## Y$_3$Sc$_4$GaN$_8$ (space group Pmmm), uniaxial strain ∥ [100]: +2%, transverse dimensions constant
GGA-PBEsol results
ΔE vs. the undeformed cell: 5.468 meV per atom
tension-positive uniaxial stress: 7.017 GPa